Task: estimate the EAM (force field) result for intermetallic NiMo (Pm-3m) (remark: without LO-TO splitting).
Answer: highest-frequency Γ mode without LO–TO splitting 232 cm-1

Q: What does PBEsol give for GaAl2P2Sb (P3m1) (uniaxial [0001] strain of +3%) (remark: without LO-TO splitting)?
A: The highest-frequency Γ mode without LO–TO splitting is 395 cm-1.

Task: estimate the PET-OMat-S (machine-learned potential) result for the titanium tungsten vanadium carbide TiWVC (P63mc) (remark: without LO-TO splitting).
Answer: highest-frequency Γ mode without LO–TO splitting 664 cm-1

Q: What does PBEsol give for MgZn3Te4 (I-42m) (remark: without LO-TO splitting)?
A: The highest-frequency Γ mode without LO–TO splitting is 259 cm-1.

Task: estimate the PBEsol result for HfZrSiN3 (I4mm) (remark: without LO-TO splitting).
Answer: highest-frequency Γ mode without LO–TO splitting 708 cm-1

Task: estimate the PET-OMAD-S (machine-learned potential) result for lithium antimonide (Fm-3m) (remark: without LO-TO splitting).
Answer: highest-frequency Γ mode without LO–TO splitting 345 cm-1

Task: estimate the PET-OMAD-S (machine-learned potential) result for WC-type tantalum carbide (remark: without LO-TO splitting).
Answer: highest-frequency Γ mode without LO–TO splitting 480 cm-1

Task: estimate the MEAM (force field) result for B2 MgY (uniaxial [110] strain of +2.4%) (remark: without LO-TO splitting).
Answer: highest-frequency Γ mode without LO–TO splitting 163 cm-1

Q: What does PET-OMat-S (machine-learned potential) give for BGaP2 (P-4m2) (remark: without LO-TO splitting)?
A: The highest-frequency Γ mode without LO–TO splitting is 662 cm-1.

Q: What does PBEsol give for AlB2-type vanadium diboride (P6/mmm) (remark: without LO-TO splitting)?
A: The highest-frequency Γ mode without LO–TO splitting is 940 cm-1.

Task: estimate the PBEsol result for In2AlN3 (P-3m1) (remark: without LO-TO splitting).
Answer: highest-frequency Γ mode without LO–TO splitting 604 cm-1

Q: What does SevenNet-l3i5 (machine-learned potential) give for In2AlNP2 (Imm2) (remark: without LO-TO splitting)?
A: The highest-frequency Γ mode without LO–TO splitting is 442 cm-1.

Q: What does PBEsol give for In2Al2P3As (P3m1) (remark: without LO-TO splitting)?
A: The highest-frequency Γ mode without LO–TO splitting is 428 cm-1.

Q: What does PET-OMat-S (machine-learned potential) give for CdInAlO4 (R3m) (remark: without LO-TO splitting)?
A: The highest-frequency Γ mode without LO–TO splitting is 653 cm-1.

Q: What does PBEsol give for the beryllium zinc selenide BeZnSe2 (P3m1) (remark: without LO-TO splitting)?
A: The highest-frequency Γ mode without LO–TO splitting is 508 cm-1.

Q: What does PBEsol give for intermetallic TiRuAl2 (F-43m) (remark: without LO-TO splitting)?
A: The highest-frequency Γ mode without LO–TO splitting is 380 cm-1.